Calculated properties

| Crystal | Space group | System | Functional | Result |
|---|---|---|---|---|
| HgCN<sub>2</sub> | P2<sub>1</sub>/c | -3% biaxial strain in the (010) plane | r²SCAN+rVV10 | d<sub>max</sub> from C to its first coordination shell 1.273 Å; strain along the (010) plane normal 2.467 % |
| NaBiTe2 | R-3m | - | HSE12 | theoretical direct band gap 2.100 eV |
| GaAlB2N4 | R3m | -0.5% biaxial strain in the (0001) plane | PET-OMAD-S (machine-learned potential) | directionally averaged lattice thermal conductivity κ<sub>L</sub> at 300 K 43.86 W/m·K; 300 K lattice thermal conductivity (LTC) transverse to the c axis 54.69 W/m·K; Tr(κ<sub>L</sub>)/3 at 300 K with zero isotopic mass variance 45.98 W/m·K |
| SrZnO2 | P3121 | - | GGA-PBEsol | formation energy per atom -2.13 eV/atom |
| PbSn<sub>2</sub>SiO<sub>8</sub> | Cmmm | - | HSE06 hybrid DFT | theoretical direct band gap 1.963 eV |
| ZnPd<sub>3</sub> | P-6m2 | - | HSE12s | DOS within ~0.2 eV of E<sub>F</sub> 0.381 states/eV per atom; mean Fermi speed 6.844 10⁵ m/s |
| HfSe<sub>2</sub> | Fddd | - | r2SCAN meta-GGA | average volume per atom 26.1 A^3/atom |
| PtNb<sub>2</sub> | I4/mcm | -0.8% biaxial strain in the (001) plane | WC | DOS within ~0.2 eV of E<sub>F</sub> 0.972 states/eV per atom |